Computed values

RPBE ΔSCF on r²SCAN+rVV10 geometries predicts that a surface W atom (bonded to 10 W, and to N of the adsorbate; 0.1 Å above the adsorbate-free surface's top heavy atom; one of 2 alike) beside the adsorbed product of the step NH3 → NH2* + H* (NH3 dissociates at a bond to H) on clean W(110) surface (θ = 0.88 nm⁻²) (remark: its lab check passed, but had no case like this; the product may have lower forms) has a core-level W 4f7/2 binding energy (from the Fermi level, calibrated to one measured line) of 31.30 eV and a core-level W 4f7/2 binding-energy shift (relative to the substrate's own line) of -0.09 eV.